Crystal & Symmetry & System & Method & Remark & Average electron effective mass [m_0] \\
\hline
ZrSHCl & R3m & - & optB86b-vdW & - & 0.98 \\
C6H4N2O & P21/c & - & HSE06+D3 & doubtful & 3.90 \\
CsRbCdFeH6 & P3m1 & constrained to the CsRbMgFeH6 lattice & LDA & - & 1.64 \\
Al3PAs2 & I-4m2 & - & r2SCAN & doubtful & 0.32 \\
SrMoO4 & I41/a & at 16 GPa & GLLB-SC & doubtful & 3.95 \\
K3TeO4F & P-43m & - & PBEsol & - & 0.79 \\
GeSi5 & C222 & +1.5% biaxial strain in the (001) plane & r2SCAN & - & 0.27 \\
Mg2PbZn2Te5 & I-4m2 & - & PBEsol+D3(BJ) & - & 0.36 \\
C7H3F2P & P21/m & - & LDA & - & 2.63 \\
BaBiLiSSe2 & Cmcm & - & AM05 & - & 0.28 \\
As2TeO6 & Aea2 & - & SCAN & - & 0.58 \\
C18H16Cl2N4O2Se2 & P-1 & - & LDA & - & 2.59 \\
SrW2Se6 & C2/m & - & PBEsol & doubtful & 0.63 \\
Na5BiO5 & C2/m & - & r2SCAN & - & 0.42 \\
In2Se5 & Cc & under uniaxial strain of -3% in the [100] direction & LDA & - & 0.26 \\
BaLaCuS3 & Cmcm & - & PBEsol & - & 0.70 \\